When Au substituting for V in VSe (Cmcm) (1 in 16) is calculated with WC (remark: doubtful: the moment doesn't fit the electron count, so bands are partly filled on this k-mesh), the total spin moment per cell is 2.95 μB and the maximum spin magnetic moment on a single atom is 2.226 μB.